AcGa in Cmcm | DFT-r2SCAN | interband contribution to ε2 at 3 eV 13 | interband contribution to ε2 at 5 eV 4.5
Mg14GaSi in Amm2 | DFT-r2SCAN | interband contribution to ε2 at 0.5 eV 199 | interband contribution to ε2 at 0.75 eV 146 | interband contribution to ε2 at 1 eV 79 | interband contribution to ε2 at 1.25 eV 49 | interband contribution to ε2 at 1.5 eV 30 | interband contribution to ε2 at 2 eV 15
ordered Hf₀.₅Ti₀.₅Ru in Fm-3m, No. 225 | DFT-r2SCAN | interband contribution to ε2 at 0.5 eV 36 | interband contribution to ε2 at 0.75 eV 24 | interband contribution to ε2 at 1 eV 23 | interband contribution to ε2 at 1.25 eV 21 | interband contribution to ε2 at 1.5 eV 22 | interband contribution to ε2 at 2 eV 30
shandite (Ni₃Pb₂S₂) | DFT-r2SCAN | interband contribution to ε2 at 0.5 eV 64 | interband contribution to ε2 at 0.75 eV 37 | interband contribution to ε2 at 1 eV 26 | interband contribution to ε2 at 1.25 eV 23 | interband contribution to ε2 at 1.5 eV 20 | interband contribution to ε2 at 2 eV 17
MgZr₂Ir₂ intermetallic in P4/mbm, No. 127 | DFT-r2SCAN | interband contribution to ε2 at 0.5 eV 59 | interband contribution to ε2 at 0.75 eV 33 | interband contribution to ε2 at 1 eV 25 | interband contribution to ε2 at 1.25 eV 22 | interband contribution to ε2 at 1.5 eV 19 | interband contribution to ε2 at 2 eV 16
Hf₂Au₃ intermetallic in P4/nmm, No. 129 | DFT-r2SCAN | interband contribution to ε2 at 3 eV 16 | interband contribution to ε2 at 5 eV 11
strontium rhodium carbide (Sr₂RhC₂) in P-3m1, No. 164 | DFT-r2SCAN | interband contribution to ε2 at 3 eV 5.0 | interband contribution to ε2 at 5 eV 3.5
CeMgGa intermetallic in P-62m, No. 189 | DFT-r2SCAN | interband contribution to ε2 at 3 eV 10 | interband contribution to ε2 at 5 eV 8.0
CaPd₆Sn₆ intermetallic in Immm, No. 71 | DFT-r2SCAN | interband contribution to ε2 at 3 eV 12 | interband contribution to ε2 at 5 eV 8.0
La₂RhSn₄ intermetallic in Amm2, No. 38 | DFT-r2SCAN | interband contribution to ε2 at 3 eV 14 | interband contribution to ε2 at 5 eV 8.0
Ti₈C₄N₃ in C2/m, No. 12 | DFT-r2SCAN | interband contribution to ε2 at 0.5 eV 51 | interband contribution to ε2 at 0.75 eV 38 | interband contribution to ε2 at 1 eV 30 | interband contribution to ε2 at 1.25 eV 21 | interband contribution to ε2 at 1.5 eV 21 | interband contribution to ε2 at 2 eV 16
Zr₃PN₆ in Cmc2₁, No. 36 | DFT-r2SCAN | interband contribution to ε2 at 0.5 eV 6.9 | interband contribution to ε2 at 0.75 eV 4.2 | interband contribution to ε2 at 1 eV 4.0 | interband contribution to ε2 at 1.25 eV 3.4 | interband contribution to ε2 at 1.5 eV 2.5 | interband contribution to ε2 at 2 eV 1.7
ZrNb₂Al₅ intermetallic in I4/mmm, No. 139 | DFT-r2SCAN | interband contribution to ε2 at 3 eV 22 | interband contribution to ε2 at 5 eV 13
HfCrCo intermetallic in Imma, No. 74 | DFT-r2SCAN | interband contribution to ε2 at 3 eV 20 | interband contribution to ε2 at 5 eV 9.1
TiCrRhGa intermetallic in F-43m, No. 216 | DFT-r2SCAN | interband contribution to ε2 at 0.5 eV 16 | interband contribution to ε2 at 0.75 eV 16 | interband contribution to ε2 at 1 eV 10 | interband contribution to ε2 at 1.25 eV 8.1 | interband contribution to ε2 at 1.5 eV 7.2 | interband contribution to ε2 at 2 eV 26
Mg₃Au intermetallic in P-3c1, No. 165 | DFT-r2SCAN | interband contribution to ε2 at 3 eV 8.9 | interband contribution to ε2 at 5 eV 2.1
scandium indium titanium sulfide (Sc₃In₃TiS₈) in R-3m, No. 166 | DFT-r2SCAN | interband contribution to ε2 at 0.5 eV 0.54 | interband contribution to ε2 at 0.75 eV 0.94 | interband contribution to ε2 at 1 eV 2.6 | interband contribution to ε2 at 1.25 eV 4.1 | interband contribution to ε2 at 1.5 eV 6.4 | interband contribution to ε2 at 2 eV 6.4
titanium vanadium germanide (TiVGe) in I4/mmm, No. 139 | DFT-r2SCAN | interband contribution to ε2 at 0.5 eV 51 | interband contribution to ε2 at 0.75 eV 40 | interband contribution to ε2 at 1 eV 38 | interband contribution to ε2 at 1.25 eV 32 | interband contribution to ε2 at 1.5 eV 30 | interband contribution to ε2 at 2 eV 21
LaRhAl₃ intermetallic in I4mm, No. 107 | DFT-r2SCAN | interband contribution to ε2 at 0.5 eV 74 | interband contribution to ε2 at 0.75 eV 66 | interband contribution to ε2 at 1 eV 40 | interband contribution to ε2 at 1.25 eV 23 | interband contribution to ε2 at 1.5 eV 20 | interband contribution to ε2 at 2 eV 14
Co₃Rh₂Ga₈ intermetallic in Cmmm, No. 65 | DFT-r2SCAN | interband contribution to ε2 at 3 eV 11 | interband contribution to ε2 at 5 eV 7.6
Ta₇Mo intermetallic in C2/m, No. 12 | DFT-r2SCAN | interband contribution to ε2 at 0.5 eV 95 | interband contribution to ε2 at 0.75 eV 49 | interband contribution to ε2 at 1 eV 23 | interband contribution to ε2 at 1.25 eV 14 | interband contribution to ε2 at 1.5 eV 11 | interband contribution to ε2 at 2 eV 12
LaAgHg intermetallic in P-6m2, No. 187 | DFT-r2SCAN | interband contribution to ε2 at 3 eV 8.4 | interband contribution to ε2 at 5 eV 5.9
Sc2Mo2C3 in C2/m | DFT-r2SCAN | interband contribution to ε2 at 0.5 eV 44 | interband contribution to ε2 at 0.75 eV 35 | interband contribution to ε2 at 1 eV 30 | interband contribution to ε2 at 1.25 eV 22 | interband contribution to ε2 at 1.5 eV 21 | interband contribution to ε2 at 2 eV 18
InF in P4/nmm | r²SCAN+rVV10 | interband contribution to ε2 at 0.5 eV 0.00 | interband contribution to ε2 at 0.75 eV 0.00 | interband contribution to ε2 at 1 eV 0.00 | interband contribution to ε2 at 1.25 eV 0.00 | interband contribution to ε2 at 1.5 eV 0.15 | interband contribution to ε2 at 2 eV 6.3
La₃Ru intermetallic in Pnma, No. 62 | DFT-r2SCAN | interband contribution to ε2 at 0.5 eV 92 | interband contribution to ε2 at 0.75 eV 57 | interband contribution to ε2 at 1 eV 45 | interband contribution to ε2 at 1.25 eV 36 | interband contribution to ε2 at 1.5 eV 28 | interband contribution to ε2 at 2 eV 21
Ba2Au2P in C2/m | r²SCAN+rVV10 | interband contribution to ε2 at 3 eV 8.9 | interband contribution to ε2 at 5 eV 5.3
La2Pd4Zn3Al in P-4m2 | DFT-r2SCAN | interband contribution to ε2 at 0.5 eV 105 | interband contribution to ε2 at 0.75 eV 57 | interband contribution to ε2 at 1 eV 38 | interband contribution to ε2 at 1.25 eV 23 | interband contribution to ε2 at 1.5 eV 19 | interband contribution to ε2 at 2 eV 13
YCu₂Zn₂ intermetallic in I4/mmm, No. 139 | DFT-r2SCAN | interband contribution to ε2 at 0.5 eV 90 | interband contribution to ε2 at 0.75 eV 41 | interband contribution to ε2 at 1 eV 35 | interband contribution to ε2 at 1.25 eV 22 | interband contribution to ε2 at 1.5 eV 11 | interband contribution to ε2 at 2 eV 6.8
Ag3Au5 in Pmm2 | DFT-r2SCAN | interband contribution to ε2 at 0.5 eV 63 | interband contribution to ε2 at 0.75 eV 31 | interband contribution to ε2 at 1 eV 12 | interband contribution to ε2 at 1.25 eV 6.0 | interband contribution to ε2 at 1.5 eV 3.5 | interband contribution to ε2 at 2 eV 1.6
LaScIr₂Al intermetallic in I-4m2, No. 119 | DFT-r2SCAN | interband contribution to ε2 at 0.5 eV 74 | interband contribution to ε2 at 0.75 eV 47 | interband contribution to ε2 at 1 eV 36 | interband contribution to ε2 at 1.25 eV 23 | interband contribution to ε2 at 1.5 eV 15 | interband contribution to ε2 at 2 eV 18
Sc₃Cu₄Ga₄ intermetallic in Immm, No. 71 | DFT-r2SCAN | interband contribution to ε2 at 3 eV 8.7 | interband contribution to ε2 at 5 eV 9.5
Y₈Pt₃Te₄S in R-3m, No. 166 | r²SCAN+rVV10 | interband contribution to ε2 at 3 eV 8.2 | interband contribution to ε2 at 5 eV 8.4